Within r²SCAN+D3(BJ), a (111)-oriented surface of copper (Cu) (t_film = 16.5 Å) is found to have a density of states within about 0.2 eV of the Fermi level of 0.293 states/eV per atom.

Within optB86b-vdW, orthorhombic platinum silicide [No. 62] is found to have a density of states within about 0.2 eV of the Fermi level of 0.234 states/eV per atom.

TiVSi4 [Amm2] was studied in PBE, where its density of states within about 0.2 eV of the Fermi level equals 0.519 states/eV per atom.

TaWSi4 [Cmmm] was studied in PBEsol, where its density of states within about 0.2 eV of the Fermi level equals 0.233 states/eV per atom.

A (010) film of TiSi (about 7 Å thick, with Al for the outermost Si) was studied in r2SCAN, where its density of states within about 0.2 eV of the Fermi level equals 0.808 states/eV per atom.

the PtIrGe₂(010) surface [No. 26] (t_film = 18.8 Å) was studied in PBE, where its density of states within about 0.2 eV of the Fermi level equals 0.199 states/eV per atom.

Within PBE, HfCo₂Si₂ [No. 139] is found to have a density of states within about 0.2 eV of the Fermi level of 0.527 states/eV per atom.

Within PBEsol, the (100) surface of RuNi7Si4 [C2/m] (5.1 Å film) is found to have a density of states within about 0.2 eV of the Fermi level of 0.947 states/eV per atom.

Within LDA, the HgCo₂Ti(110) surface [No. 225] (t_film = 4.3 Å) is found to have a density of states within about 0.2 eV of the Fermi level of 1.120 states/eV per atom.

Ni2B [I4/mcm] was studied in PBEsol, where its density of states within about 0.2 eV of the Fermi level equals 0.608 states/eV per atom.

Within PBE, W2GeSi3 [Amm2] (remark: doubtful) is found to have a density of states within about 0.2 eV of the Fermi level of 0.125 states/eV per atom.

Within r2SCAN, the NbTiN₂(001) surface [No. 141] (t_film = 8.6 Å) is found to have a density of states within about 0.2 eV of the Fermi level of 0.432 states/eV per atom.

the B1 zirconium carbide(001) surface (t_film = 14.1 Å) was studied in LDA, where its density of states within about 0.2 eV of the Fermi level equals 0.135 states/eV per atom.

Within LDA, D022 TaPd3 [I4/mmm] is found to have a density of states within about 0.2 eV of the Fermi level of 0.381 states/eV per atom and a mean Fermi velocity of 5.117 10⁵ m/s.

Within PBEsol, a (100)-oriented surface of tin (Sn) [No. 74] (t_film = 11.5 Å) (remark: doubtful: the k-mesh, or the interpolation on it, may be too coarse) is found to have a density of states within about 0.2 eV of the Fermi level of 0.442 states/eV per atom.

the Al₂ZnNiZr₂(010) surface [No. 12] (t_film = 7.6 Å) was studied in LDA, where its density of states within about 0.2 eV of the Fermi level equals 0.916 states/eV per atom.

A two-dimensional structure of WNbS₄ [No. 8] (2-layer slab) was studied in PBE+D3(BJ), where its density of states within about 0.2 eV of the Fermi level equals 0.476 states/eV per atom.

the Mn₂CrSe₃(100) surface [No. 71] (t_film = 5.6 Å) was studied in PBEsol, where its density of states within about 0.2 eV of the Fermi level equals 0.688 states/eV per atom, its spin polarisation near the Fermi level equals 20.27 % and its largest spin moment on one atom equals 3.900 μB.

Within r2SCAN, beryllium (Be) [No. 194] is found to have a density of states within about 0.2 eV of the Fermi level of 0.064 states/eV per atom.

the TaTiC₂(112̄0) surface [No. 166] (t_film = 7.7 Å) was studied in PBEsol, where its density of states within about 0.2 eV of the Fermi level equals 0.362 states/eV per atom.

Within PBEsol, ScCu [No. 63] is found to have a density of states within about 0.2 eV of the Fermi level of 0.830 states/eV per atom.

The (11-20) surface of CoRu [R-3m] (5.2 Å film) was studied in LDA, where its density of states within about 0.2 eV of the Fermi level equals 1.677 states/eV per atom, its spin polarisation near the Fermi level equals 0.67 % and its largest spin moment on one atom equals 1.407 μB.

Within PBEsol, the (110) surface of rock-salt TiN [Fm-3m] (10.4 Å film) is found to have a density of states within about 0.2 eV of the Fermi level of 0.451 states/eV per atom.

Within PBEsol, the CrTi₂Si₆(001) surface [No. 21] (t_film = 19.3 Å) (remark: doubtful) is found to have a density of states within about 0.2 eV of the Fermi level of 0.574 states/eV per atom.